Calculated properties

According to MACE-MPA-0 (machine-learned potential), ScGaAlN3 [I4mm] has an E_f of -1.0 eV atom⁻¹. According to SevenNet-l3i5 (machine-learned potential), Ca4PTaS8 [C2/m] has an E_f of -1.3 eV atom⁻¹. According to PET-OMat-S (machine-learned potential), Pb3C2Ge [P3m1] has an E_f of 1.1 eV atom⁻¹. At the PBEsol level, Na2MgF4 [I4/mmm] shows an E_f of -3.1 eV atom⁻¹. According to SevenNet-0 (machine-learned potential), TiSi5C6 [P3m1] has an E_f of -0.3 eV atom⁻¹. According to PBEsol, PbCd2S3 [Cmmm] has an E_f of -0.3 eV atom⁻¹. According to r2SCAN, InB2N2P [P3m1] has an E_f of -0.2 eV atom⁻¹. According to r2SCAN+rVV10, InGaAl2S6 [R3] (remark: doubtful: it includes the strain energy of another functional's geometry) has an E_f of -1.0 eV atom⁻¹.